Ta₂WVTe₈ (P3m1, #156), biaxially strained by +1.6% in the (0001) plane / rev-vdW-DF2 (remark: doubtful) / net magnetization: 0.08 μB/atom
Mn₃Sn₂ (Pnma, #62) / DFT-LDA / net magnetization: 1.21 μB/atom
CsCl-type CoSi, uniaxial strain ε = +1% along [111] / WC / net magnetization: 0.24 μB/atom
CoCu15 (P-6m2) / HSE06 hybrid DFT (remark: doubtful) / net magnetization: 0.13 μB/atom
TiInF₆ (R3̄, #148) / PBEsol+SOC / net magnetization: 0.12 μB/atom
Hf₂TiCrN₄ (Pmm2, #25), (100) in-plane biaxial strain of +1.6%, no out-of-plane cell relaxation / r2SCAN meta-GGA / net magnetization: 0.29 μB/atom
FeRh₂Ge (Fm3̄m, #225) / DFT (PBEsol) / net magnetization: 0.88 μB/atom [measured: FeRh2Ge (L21 type, tetragonally distorted, I4/mmm): saturation moment per atom 0.547 μB (77 K, in 3 kOe field, may be unsaturated)]
Pb₂RuTaO₆ (P4/mmm, #123), biaxially strained by -2% in the (110) plane / OFR2 / net magnetization: 0.10 μB/atom
Co₄IrNiAl₂ (Cmmm, #65) / r2SCAN-L / net magnetization: 0.60 μB/atom
cubic SrVO₃, shear strain of +4.5% between the [110] and [001] directions / vdW-DF2 / net magnetization: 0.16 μB/atom
Cr₂MoTe₆ (C2/m, #12), in the unit cell of V₂MoTe₆ / r2SCAN+rVV10 (remark: doubtful) / net magnetization: 0.43 μB/atom
Ti₂Cu₃ (I4/mmm, #139), biaxially strained by +0.5% in the (001) plane / optB88-vdW / net magnetization: 0.17 μB/atom
Mn5Sn6 (Immm) / HSE03 (remark: not the ground state) / net magnetization: 1.71 μB/atom
ReO3-type TiF₃ / PBEsol+SOC / net magnetization: 0.25 μB/atom
Fe3Cu (Fm-3m) / DFT (PBEsol) / net magnetization: 1.84 μB/atom
Ba₂FeTaO₆ (Fm3̄m, #225), parallel spin configuration / DFT (PBEsol) / net magnetization: 0.50 μB/atom